Simulation summary

Q: What does r2SCAN give for BaMg9Al3 (C2/m)?
A: The unscreened intraband plasma energy is 4.43 eV, the lowest of the three principal unscreened plasma energies is 3.57 eV, the lowest volume plasmon energy E_p is 11.14 eV, the localized surface plasmon resonance quality factor −ε_1/ε_2 at 633 nm is 1.1, the opaque-surface solar absorptance α_sol is 22 % and the luminous transmittance of a 10 nm thick film is 18 %.

Task: estimate the r2SCAN result for Ca3Tl (Fm-3m).
Answer: unscreened intraband plasma energy 3.31 eV, lowest volume plasmon energy E_p 9.87 eV, localized surface plasmon resonance quality factor −ε_1/ε_2 at 633 nm 0.64, opaque-surface solar absorptance α_sol 37 %, luminous transmittance of a 10 nm thick film 28 % and average imaginary part of the interband relative permittivity (800–2500 nm) 31

Task: estimate the r2SCAN result for Sc2NbCu (P4/mmm).
Answer: unscreened intraband plasma energy 4.16 eV, lowest of the three principal unscreened plasma energies 3.74 eV, lowest volume plasmon energy E_p 15.16 eV, localized surface plasmon resonance quality factor −ε_1/ε_2 at 633 nm 0.18, opaque-surface solar absorptance α_sol 37 % and luminous transmittance of a 10 nm thick film 26 %

Task: estimate the r2SCAN result for Ti4Rh7Si6 (Im-3m).
Answer: unscreened intraband plasma energy 1.86 eV, lowest volume plasmon energy E_p 20.45 eV, opaque-surface solar absorptance α_sol 46 %, luminous transmittance of a 10 nm thick film 17 % and average imaginary part of the interband relative permittivity (800–2500 nm) 23

Task: estimate the r2SCAN result for La2CuZn3 (Pmm2).
Answer: unscreened intraband plasma energy 3.79 eV, lowest of the three principal unscreened plasma energies 3.56 eV, lowest volume plasmon energy E_p 12.17 eV, localized surface plasmon resonance quality factor −ε_1/ε_2 at 633 nm 0.72, opaque-surface solar absorptance α_sol 33 % and luminous transmittance of a 10 nm thick film 32 %

Task: estimate the r2SCAN result for C14 W2Co3Si.
Answer: unscreened intraband plasma energy 2.97 eV, lowest of the three principal unscreened plasma energies 2.71 eV, opaque-surface solar absorptance α_sol 39 %, luminous transmittance of a 10 nm thick film 16 %, hyperbolic bandwidth 0.00 eV and average imaginary part of the interband relative permittivity (800–2500 nm) 51

Q: What does r2SCAN give for HfPt6Zn5 (Cmmm)?
A: The unscreened intraband plasma energy is 5.28 eV, the lowest of the three principal unscreened plasma energies is 3.36 eV, the lowest volume plasmon energy E_p is 14.51 eV, the opaque-surface solar absorptance α_sol is 40 %, the luminous transmittance of a 10 nm thick film is 23 % and the hyperbolic bandwidth is 0.00 eV.

Task: estimate the r2SCAN result for Rh2Zn2Ge (P4/mbm).
Answer: unscreened intraband plasma energy 4.74 eV, lowest of the three principal unscreened plasma energies 3.76 eV, lowest volume plasmon energy E_p 14.93 eV, opaque-surface solar absorptance α_sol 46 %, luminous transmittance of a 10 nm thick film 31 % and hyperbolic bandwidth 0.29 eV

Q: What does r2SCAN give for Y2NbIr3 (P63/mmc)?
A: The unscreened intraband plasma energy is 3.46 eV, the lowest of the three principal unscreened plasma energies is 3.38 eV, the lowest volume plasmon energy E_p is 13.77 eV, the opaque-surface solar absorptance α_sol is 44 %, the luminous transmittance of a 10 nm thick film is 20 % and the hyperbolic bandwidth is 0.00 eV.

Q: What does r2SCAN give for Sc5NiGa2 (Pbam)?
A: The unscreened intraband plasma energy is 2.02 eV, the lowest of the three principal unscreened plasma energies is 1.50 eV, the lowest volume plasmon energy E_p is 13.68 eV, the localized surface plasmon resonance quality factor −ε_1/ε_2 at 633 nm is 0.13, the opaque-surface solar absorptance α_sol is 45 % and the luminous transmittance of a 10 nm thick film is 34 %.

Task: estimate the r2SCAN result for Y3ScGa12 (P4/mmm).
Answer: unscreened intraband plasma energy 6.53 eV, lowest of the three principal unscreened plasma energies 6.39 eV, lowest volume plasmon energy E_p 14.30 eV, localized surface plasmon resonance quality factor −ε_1/ε_2 at 633 nm 0.35, opaque-surface solar absorptance α_sol 29 % and luminous transmittance of a 10 nm thick film 12 %

Task: estimate the r²SCAN+U result for bilayer manganite Sr2LaMn2O7.
Answer: unscreened intraband plasma energy 2.78 eV, lowest of the three principal unscreened plasma energies 0.60 eV, lowest volume plasmon energy E_p 11.55 eV, opaque-surface solar absorptance α_sol 73 %, luminous transmittance of a 10 nm thick film 82 % and hyperbolic bandwidth 0.94 eV